Q: What does DFT (LDA) give for HfPt2Se6 (P-3m1, #164) (P = 8 GPa)?
A: The electronic density of states near the Fermi level (within about 0.2 eV) is 0.162 states/eV per atom.

Task: estimate the DFT (r2SCAN) result for Cd3SeC3 (P-6m2) (on the lattice of Ca3SeC3).
Answer: electronic density of states near the Fermi level (within about 0.2 eV) 0.392 states/eV per atom